DFT results

compound	symmetry	case	expt.	functional	remark	result
Zr2In2C	#166	-	-	HSEsol	-	electronic DOS in a window of about ±0.2 eV centered on the Fermi energy 0.345 states/eV per atom
LuYAsSb	#160	lattice fixed to that of LaYAsSb	-	r2SCAN	-	C33 93.32 GPa; C44 38.83 GPa; Poisson's ratio (Voigt–Reuss–Hill average) 0.166; vL (polycrystal) 3.797 km/s; isotropic aggregate VS 2.403 km/s; Debye temperature from elastic wave velocities 253.9 K
Rb2FeF5	P4/mmm	-3% uniaxial strain along [001]	unstrained Rb2FeF5 (Pnma): ordered moment = 3.5 μB (for Fe, extrapolated to 0 K)	HSE06	-	largest atomic spin magnetic moment 4.311 Bohr magnetons; energy relative to the unstrained structure 5.723 meV atom⁻¹; tension-positive uniaxial stress -3.079 GPa
Cu4SiGeTe6	#8	-	-	PBEsol	-	electronic DOS in a window of about ±0.4 eV centered on the Fermi energy 0.222 states/eV per atom
BaAg2	#191	-	-	mBEEF	-	ΔEf -0.4 eV/atom
Pb2HgZn2Te5	#160	lattice fixed to that of Cd2HgZn2Te5	-	AK13	-	CBM effective mass 0.20 m_e
Ba5Hg	C2/m	-	-	HSE06	-	bulk modulus K 10 GPa
BaSrCo4P8	#123	+3% equibiaxial strain in (001), other strain components zero	-	SevenNet-l3i5 (machine-learned potential)	-	energy relative to the unstrained structure 22.01 meV atom⁻¹; mean in-plane stress (negative in compression) 6.257 GPa
ScSiO	#166	-	-	optB88-vdW	doubtful: the gap is so narrow that the bands may be inverted	CBM effective mass 0.77 m_e
elpasolite cesium silver bismuth chloride	-	-	band gap = 2.77 eV (elpasolite (double perovskite), powder, indirect)	SCAN+rVV10	-	calculated bandgap energy 2.1 eV
Hf4Pd3Au	#6	-	-	MACE-MPA-0 (machine-learned potential)	-	ΔEf -0.6 eV/atom
C7H11NO4	#4	under 2 GPa	-	r²SCAN+D3(BJ)	doubtful	CBM effective mass 3.92 m_e
TaGeNi12Ga2	#139	(001) biaxial strain, ε = -4.5%	-	r2SCAN	-	length of lattice vector a 4.839 Å; unit-cell parameter c 14.87 Å; crystallographic density Dx 10.46 g/cc; average nearest-neighbor distance 2.410 Å; d_min(Ga–first shell) 2.420 Å; longest Ga bond length in the first coordination shell 2.549 Å
Y2CoPt	#123	-	-	SevenNet-l3i5 (machine-learned potential)	without LO-TO splitting	maximum zone-center phonon frequency (no LO-TO splitting) 201 1/cm
V2Sn	#139	(001) biaxial strain, ε = +3%	-	PET-MAD-S 1.6 (machine-learned potential)	-	volume 16 Å^3/atom
CuNiAgIn	#25	-	-	SevenNet-0 (machine-learned potential)	-	minimum optical phonon frequency ω_min at the Γ point (imaginary modes negative) 55.23 1/cm
Al2BAs3	Imm2	-	-	PBEsol	-	volume 20 Å^3/atom
SrLaFe2O5	#123	-	-	PET-OMat-S (machine-learned potential)	-	minimum optical phonon frequency ω_min at the Γ point (imaginary modes negative) 30.94 1/cm
Cu3Au-type Ni3Sn	-	+1% equibiaxial strain in (001), other strain components zero	-	PBEsol+SOC	-	average Fermi velocity 1.405 10⁵ m/s
SnSi3S8	#5	-	-	HSE06	-	calculated minimum direct band gap 3.516 eV
Co5Al	#189	(0001) biaxial strain, ε = -2%	-	PBEsol	-	energy relative to the unstrained structure 13.54 meV atom⁻¹; mean in-plane stress (negative in compression) -10.29 GPa
Pb2P3O10	#8	-	-	MACE-MPA-0 (machine-learned potential)	-	volume 15 Å^3/atom
Au6InSb	#25	uniaxial strain ∥ [100]: +3%, transverse dimensions constant	-	HSE06	doubtful: the k-mesh, or the interpolation on it, may be too coarse	electronic DOS in a window of about ±0.2 eV centered on the Fermi energy 0.266 states/eV per atom
C12H14N4O6Zn	P-1	-	-	DSH	-	calculated bandgap energy 6.2 eV